r2SCAN+rVV10 run on KTaSe3 [P63mc] finished: plasma frequency = 0.84 eV, rms Fermi velocity = 2.49 ×10⁵ m/s, resistivity times mean free path = 184 ×10⁻¹⁶ Ω m², lowest plasma frequency = 0.72 eV, highest plasma frequency = 0.89 eV, resistivity times mean free path along best axis = 160 ×10⁻¹⁶ Ω m²
DFT (r2SCAN) run on LaVSn [P4/nmm] (remark: metallic, and in good metals electrons carry most of the heat) finished: bulk over shear modulus = 1.93, longitudinal sound speed = 4.04 km/s, transverse sound speed = 2.24 km/s, mean sound speed = 2.49 km/s, Debye temperature = 246 K, minimum lattice thermal conductivity = 0.52 W/(m K)
DFT (r2SCAN) run on Ca2MnP2 [Ibam] finished: mean field temperature = 1060 K, Curie Weiss temperature = -1150 K, magnon bandwidth = 116 meV, fastest magnon speed = 52 km/s
r2SCAN+U run on CoMnCrO4 [Imma] finished: mean spins with what they induce (Mn) = 5 μB, mean spins with what they induce (Cr) = 3 μB
DFT (r2SCAN) run on La2TiGe6 [Fm-3m] finished: volume = 20.8 Å³ per atom
hybrid DFT (HSE06) run on W2NCl8 [P-1] finished: computed band gap = 1.10 eV
r2SCAN+rVV10 shifted to the HSE06 gap run on C20H10F6 [C2/c] finished: onset of direct absorption at 1 per μm = 2.97 eV, computed onset above band gap = 0.05 eV, onset of direct absorption at 10 per μm = 3.01 eV, direct absorption at 589 nm = 0.00 per μm, efficiency of an ideal solar cell 0.5 μm thick by direct absorption = 2.8 %
DFT (r2SCAN) run on Ba4Ag3Te [Pm] finished: formation energy = -0.63 eV per atom
DFT (r2SCAN) run on ScCu6Al [Pm-3] finished: states at the Fermi level per eV per atom of its element (Sc 3d) = 0.31, states at the Fermi level per eV per atom of its element (Cu 3d) = 0.042, states at the Fermi level per eV per atom of its element (Al 3p) = 0.21
DFT (r2SCAN) run on Ir2InB2 [I4/mmm] finished: permittivity at 633 nm (ε1) = 14, permittivity at 633 nm (ε2) = 14
DFT (r2SCAN) run on Y3IrPdAgIn3 [P-6] (remark: metallic, and in good metals electrons carry most of the heat) finished: bulk over shear modulus = 2.40, longitudinal sound speed = 4.09 km/s, transverse sound speed = 2.12 km/s, mean sound speed = 2.37 km/s, Debye temperature = 252 K, minimum lattice thermal conductivity = 0.59 W/(m K)
r2SCAN+rVV10 run on ScVTe2O8 [P21/c] finished: bulk over shear modulus = 1.45, longitudinal sound speed = 4.46 km/s, transverse sound speed = 2.67 km/s, mean sound speed = 2.95 km/s, Debye temperature = 368 K, minimum lattice thermal conductivity = 0.96 W/(m K)